formula & system & theory & remark & result \\
\hline
pristine GaAs(110) & band of the symmetric C-H stretch of CH3 bonded to N (2 modes per cell) at the reacting site after the step SiMe3(NMe2) → SiMe3* + NMe2*, supercell cross-section 1.4 nm² & DFT (PBEsol) & the product may have lower forms & mean length of the stretching bonds 1.114 Å \\
OH-terminated α-cristobalite SiO$_{2}$(101) with 4.9 single Si-OH groups per nm² & band of the Si-O stretch of OH bonded to Si (mixed with the bend of OH bonded to Si; motion of the slab's own bonds; 5 modes per cell) at the reacting site before the step O-H* + SiH2I2 → O-SiH2I* + HI, supercell cross-section 1.6 nm² & DFT (PBEsol) & - & mean length of the stretching bonds 1.641 Å \\
β-phase Si$_{3}$N$_{4}$ (10-10) surface with areal densities of 4.5 NH$_{2}$/nm² and 4.5 NH/nm² & band of the antisymmetric N-H stretch of weakly hydrogen-bonded NH2 bonded to Si (one mode per cell) at the reacting site after the step N-H* + HfCl4 → N-HfCl3* + HCl, supercell cross-section 1.3 nm² & rev-vdW-DF2 & the product may have lower forms & mean length of the stretching bonds 1.027 Å \\
bare (0001) surface of α-Al$_{2}$O$_{3}$ & band of the Al-O stretch of O bonded to two Al and Hf (one mode per cell) at the reacting site after the step HfCl4 → HfCl3* + Cl*, supercell cross-section 1.4 nm² & DFT (PBEsol) & other bonds also changed, which the equation doesn't show; the product may have lower forms & mean length of the stretching bonds 1.788 Å \\
hydroxyl-terminated monoclinic HfO$_{2}$(-111) with 2.3 terminal and 2.3 bridged OH per nm² & band of the C-C stretch of CH bonded to two C and Ru (the lower in wavenumber of 2 such; one mode per cell) at the reacting site after the step O-H* + RuCp2 → O-Ru(C5H5)* + CpH, supercell cross-section 1.3 nm² & DFT (PBEsol) & the product may have lower forms & mean length of the stretching bonds 1.436 Å \\
amorphous InGaZnO4 with 6.9 OH per nm² & band of the symmetric C-H stretch of CH3 bonded to C (2 modes per cell) at the reacting site before the step O-H* + O-SiH2(NEt2)* → (O)2SiH2* + HNEt2 (earlier: SiH2(NEt2)2 binds at O-H and loses NEt2 as HNEt2), 1.2 nm² cell & r²SCAN+rVV10 & one small patch, and a learned potential made the glass & mean length of the stretching bonds 1.093 Å; Cartesian force constant between the bond's two atoms (along the bond) 29.8 eV/Å² \\
bare Ir(111) surface & band of the symmetric C-H stretch of CH2 bonded to C and Ir (mixed with the antisymmetric C-H stretch of CH3 bonded to C; one mode per cell) at the reacting site before the step ZnEt* → Zn* + Et* (earlier: ZnEt2 dissociates at its bond to Et), supercell cross-section 1.0 nm² & r²SCAN+rVV10 & - & mean length of the stretching bonds 1.095 Å \\
otherwise clean Si0.25Ge0.75(001)-2×1 & band of the Si-H stretch of SiH bonded to two Ge and Si (2 modes per cell) at the reacting site before the step H* + H* → H2(g) (at the two atoms of one dimer (Si-H and Si-H)), supercell cross-section 2.5 nm² & DFT (PBEsol) & - & mean length of the stretching bonds 1.507 Å \\
Si(100)-(2×1)-H phase with all dimers doubly occupied as H–Si–Si–H & band of the antisymmetric N-C stretch of CH3 bonded to N (2 modes per cell) at the reacting site after the step Si-H* + HfCp(NMe2)3 → Si-Hf(C5H5)(NMe2)2* + HNMe2, supercell cross-section 1.2 nm² & rev-vdW-DF2 & the product may have lower forms & mean length of the stretching bonds 1.453 Å \\
bare Ru(0001) surface & band of the C-H stretch of CH3 bonded to Si (the higher in wavenumber of 2 such; one mode per cell) at the reacting site after the step SiMe3* → SiMe2* + Me* (earlier: SiMe3(NMe2) dissociates at its bond to NMe2), supercell cross-section 1.0 nm² & DFT (PBEsol) & the product may have lower forms & mean length of the stretching bonds 1.104 Å \\
bare Mo(110) & band of the symmetric Mo-O stretch of O bonded to three Mo (one mode per cell) at the reacting site after the step OMe* → O* + CH3* (earlier: OMe is adsorbed alone), 1.1 nm² cell & DFT (PBEsol) & the product may have lower forms & mean length of the stretching bonds 2.047 Å \\
AlN(10-10), with one NH2 on each top Al and one H on each top N & band of the antisymmetric N-H stretch of weakly hydrogen-bonded NH2 bonded to Al (2 modes per cell) at the reacting site before the step N-H* + N-Hf(NH2)3* → (N)2Hf(NH2)2* + NH3 (earlier: HfCl4 binds at N-H and loses Cl as HCl, then NH3 replaces the grafted group's Cl with NH2, releasing HCl (three times)), 0.9 nm² cell & rev-vdW-DF2 & - & mean length of the stretching bonds 1.022 Å \\
pristine Cu$_{2}$O(111) & band of the Hf-Cl stretch of Cl bonded to Hf (mixed with the Cu-O stretch of O bonded to three Cu and Hf; one mode per cell) at the reacting site after the step HfCl4 → HfCl3* + Cl*, supercell cross-section 1.2 nm² & r²SCAN+rVV10 & another termination may be more stable; the product may have lower forms & mean length of the stretching bonds 2.350 Å; Cartesian force constant between the bond's two atoms (along the bond) 12.9 eV/Å² \\
hydroxylated h-La$_{2}$O$_{3}$(0001) (10.0 OH nm⁻²) & band of the O-H stretch of OH bonded to two La (one mode per cell) at the reacting site after the step O-H* + MoO2Cl2 → O-MoO2Cl* + HCl, supercell cross-section 1.2 nm² & r²SCAN+rVV10 & one of several forms of this termination; the product may have lower forms & mean length of the stretching bonds 0.961 Å; Cartesian force constant between the bond's two atoms (along the bond) 50.2 eV/Å² \\
Si0.5Ge0.5(100)-(2×1), with one H on each dimer atom & band of the N-C stretch of CH2 bonded to C and N (mixed with the N-C stretch of CH3 bonded to N; the higher in wavenumber of 2 such; 3 modes per cell) at the reacting site after the step Si-H* + Hf(NEtMe)4 → Si-Hf(NEtMe)3* + HNEtMe, 1.2 nm² cell & DFT (PBEsol) & one random arrangement of the alloy; the product may have lower forms & mean length of the stretching bonds 1.450 Å \\
bare Rh(111) & band of the antisymmetric C-H stretch of CH3 bonded to In (4 modes per cell) at the reacting site after the step InMe3 → InMe2* + Me*, 1.0 nm² cell & rev-vdW-DF2 & the product may have lower forms & mean length of the stretching bonds 1.100 Å \\